Simulation summary

bilayer InTe (GaSe-type, parallel) under interlayer sliding AbbA BccB → AbbA CaaC, site letters run upward through the stack, cations lowercase and anions uppercase; LDA (remark: not checked against measurements); lattice constant set equal to that of the freestanding monolayer: 4.236 angstrom; change in the electrostatic potential jump, upper minus lower vacuum: 112.3 mV; half the magnitude of the change in 2D out-of-plane polarization on switching: 0.497 pC/m; sliding energy barrier: 28.77 meV per unit cell; E_barrier/A for interlayer sliding: 1.851 meV Å⁻²; maximum interlayer shear stress: 387 MPa
bilayer of ZrSSe (Se-Zr-S from the bottom) on GaSe sliding from AbbA BcA to AbbA CaB stacking, site order bottom to top, uppercase = anion, coherently strained layers; r²SCAN+rVV10 (remark: not checked against measurements); unit-cell parameter: 3.742 angstrom; GaSe layer biaxial strain: -0.22 %; in-plane strain of the ZrSSe layer (Se-Zr-S from the bottom), biaxial: 0.25 %; magnitude of the electrostatic potential step across a lone ZrSSe layer on this lattice: 0.076 V; change in the electrostatic potential jump, upper minus lower vacuum: 95.1 mV; half the magnitude of the change in 2D out-of-plane polarization on switching: 0.421 pC/m
4-layer GaS slab in the AbbA/CaaC/AbbA/BaaB stacking order, site letters run upward through the stack, cations lowercase and anions uppercase; r²SCAN+rVV10; lattice constant set equal to that of the freestanding monolayer: 3.576 angstrom
a 6-layer stack of BN in Ab Ca Ab Bc Ab Bc stacking, sites lettered from the bottom, anions in capitals; rev-vdW-DF2 (remark: not checked against measurements); lattice constant set equal to that of the freestanding monolayer: 2.509 angstrom; ΔV (top vacuum − bottom vacuum): 141.8 mV; out-of-plane 2D polarisation (positive upwards): 1.256 pC/m
single-layer AlGaSe₂Te with the α-In₂Se₃ structure, layer sequence Se–Al–Te–Ga–Se from the bottom, polar starting point (bottom metal in tetrahedra, top metal in octahedra), relaxed; r²SCAN (remark: not checked against measurements; the polar form is unstable; another form is lower than the polar one); unit-cell parameter: 3.871 angstrom; height difference h between the uppermost and lowermost atomic planes: 6.61 angstrom; vertical position of the middle anion relative to the mean of the two metal heights (positive up): 0.361 angstrom; out-of-plane 2D polarisation (positive upwards): -11.81 pC/m; electrostatic potential step ΔV (upper minus lower vacuum): -1.334 V
a bilayer of boron phosphide on MoSSe (S-Mo-Se from the bottom) sliding from AbA Ba to AbA Cb stacking, sites lettered from the bottom, anions in capitals, strained to a common lattice; r²SCAN+rVV10 (remark: not checked against measurements); unit-cell parameter: 3.216 angstrom; in-plane strain of the MoSSe layer (S-Mo-Se from the bottom), biaxial: -0.62 %; magnitude of the electrostatic potential step across a lone MoSSe layer on this lattice: 0.747 V; biaxial strain of the boron phosphide layer: 0.53 %; change in the electrostatic potential jump, upper minus lower vacuum: 86.8 mV; half the magnitude of the change in 2D out-of-plane polarization on switching: 0.384 pC/m
a bilayer of PtSSe (S-Pt-Se from the bottom) on HfS2 sliding from AbC AcB to AbC BaC stacking, sites lettered from the bottom, anions in capitals, strained to a common lattice; rev-vdW-DF2 (remark: not checked against measurements); unit-cell parameter: 3.622 angstrom; change in the electrostatic potential jump, upper minus lower vacuum: -134.3 mV; half the magnitude of the change in 2D out-of-plane polarization on switching: 0.595 pC/m
GaSe-type Ga₂SeTe bilayer (upper layer Se-Ga-Ga-Te, lower layer Te-Ga-Ga-Se, from the bottom) sliding from AbbA BccB to AbbA CaaC stacking, site letters run upward through the stack, cations lowercase and anions uppercase; r²SCAN+rVV10 (remark: not checked against measurements); lattice constant set equal to that of the freestanding monolayer: 3.914 angstrom; magnitude of the electrostatic potential step across a lone GaSe-type Ga2SeTe layer on this lattice: 0.357 V; change in the electrostatic potential jump, upper minus lower vacuum: 19.3 mV; half the magnitude of the change in 2D out-of-plane polarization on switching: 0.085 pC/m; interlayer BE: 14.74 meV Å⁻²; sliding energy barrier: 17.80 meV per unit cell
α-In₂Se₃-type monolayer of In₂SeTe₂ (Se-In-Te-In-Te from the bottom), polar starting point (bottom metal in tetrahedra, top metal in octahedra), relaxed; r²SCAN+rVV10 (remark: another form is lower than the polar one); unit-cell parameter: 4.216 angstrom